Calculations on B-site Hf substitutional in a freestanding hexagonal BN sheet with r²SCAN+rVV10 (remark: depends on the cell's size; a lower bound, as the guest's own compounds aren't counted; not checked against measurements) yield a neutral defect formation energy under B-rich conditions, with μ_Hf referenced to hcp Hf of 3.98 eV and a neutral defect formation energy under N-rich conditions, with μ_Hf referenced to hcp Hf of 1.29 eV.